DFT results

an Al0.125Ga0.875As0.875P0.125/AlAs heterostructure grown on GaAs(001) was studied in HSE06+SOC, where its conduction band lineup (AlAs measured from Al0.125Ga0.875As0.875P0.125) equals -0.043 eV, its valence band lineup (Al0.125Ga0.875As0.875P0.125 measured from AlAs) equals 0.476 eV, its calculated band gap Eg of Al0.125Ga0.875As0.875P0.125 equals 1.539 eV and its calculated band gap Eg of AlAs equals 1.971 eV.

interstitial copper at a graded SiO2/Si(110) interface (1.59×10¹⁴ per cm²) was studied in DFT-r2SCAN (remark: another sort of site lies lower; a nearly equal site gives another shift; includes band bending; an idealized interface; this method failed its lab check), where its dopant-induced potential step at the SiO2/Si interface (positive when SiO2 bands rise relative to Si) equals -0.31 eV.

Within HSE06+SOC, an Al0.375Ga0.625As0.375P0.625/GaP heterostructure grown on GaP(110) is found to have a conduction band lineup (GaP measured from Al0.375Ga0.625As0.375P0.625) of 0.286 eV, a valence band lineup (Al0.375Ga0.625As0.375P0.625 measured from GaP) of 0.116 eV, a calculated band gap Eg of Al0.375Ga0.625As0.375P0.625 of 1.817 eV and a calculated band gap Eg of GaP of 2.218 eV.

Within r2SCAN+rVV10, orthorhombic InBr (010) with a cubic TmAu (110) overlayer (remark: this method failed a lab check: work of separation) is found to have a work of separation (WoS) of 1.28 J/m².

Zn in place of Ga at the interface of ZrB2(0001) on GaN(0001) (2.85×10¹⁴ per cm²) was studied in DFT-r2SCAN (remark: the cell has a built-in field; a lone dopant may differ; an idealized interface; this method failed its lab check on Si and Ge), where its ΦBn equals 1.16 eV and its hole Schottky barrier height equals 1.19 eV.

Within r2SCAN+rVV10 with HSE06 band edges, orthorhombic BiF3 (101) grown on rhombohedral Ge4As2Te7 (0001) is found to have a valence band lineup (BiF3 measured from Ge4As2Te7) of -4.62 eV.

Within r2SCAN+rVV10, tetragonal AlInAs2 (100) [zincblende (110)] with a half-Heusler VFeSb (110) overlayer is found to have a work of separation (WoS) of 2.37 J/m², a smallest cross-interface atomic separation of 2.35 Å and an interface dipole barrier of -0.15 eV.

fcc Ag (110) with an orthorhombic LaYO3 (100) overlayer was studied in r2SCAN+rVV10 (remark: an idealized interface; this method failed its lab check), where its ion-clamped inverse interfacial capacitance Ci⁻¹ equals 1.4 m²/F and its additional equivalent oxide thickness (EOT) with clamped ions equals 0.5 Å.

fcc Al (100) with a cubic Yb (100) overlayer was studied in r2SCAN+rVV10, where its work of separation (WoS) equals 1.88 J/m², its smallest cross-interface atomic separation equals 2.90 Å and its work function of Yb minus that of Al equals -1.68 eV.

Within r2SCAN+rVV10, monoclinic Zn3Mo2O9 (10-2) with a tetragonal TaO2 (110) overlayer (remark: this method failed a lab check: work of separation) is found to have a work of separation (WoS) of 1.33 J/m².

the Hf (0001)/ZnGa2O4 (001) interface was studied in r2SCAN+rVV10 with HSE06 band edges (remark: the interface didn't stay intact), where its electron injection barrier equals 0.25 eV.

amorphous SiO2 with an Ir3Sc metal gate was studied in DFT-r2SCAN (remark: a learned potential made the glass), where its effective work function of the metal on the dielectric equals 3.745 eV and its workfunction of the detached gate metal equals 3.286 eV.

Within r2SCAN+rVV10 with HSE06 band edges, cubic Mo3Si (100)/tetragonal MnF2 (100) (remark: this method failed a lab check: a barrier's change between two metals on one substrate) is found to have an electron injection barrier of 2.75 eV and a hole injection barrier of 2.06 eV.

Within r2SCAN+rVV10, fluorite CaF2 (111) with an orthorhombic Ag3PS4 (010) overlayer is found to have a work of separation (WoS) of 0.36 J/m², a smallest cross-interface atomic separation of 2.60 Å and an interface dipole barrier of 0.45 eV.

Pm-3m TiTc(110) on C2/m BaBiO3(111) was studied in r2SCAN+rVV10, where its smallest cross-interface atomic separation equals 1.96 Å and its interface dipole barrier equals 0.48 eV.

Within r2SCAN+rVV10 with HSE06 band edges, the V (110)/MoS2 monolayer contact (remark: the sheet didn't stay whole; this method failed a lab check: a barrier's change between two contacts, against spectra) is found to have an electron injection barrier of 0.902 eV and a hole injection barrier of 1.175 eV.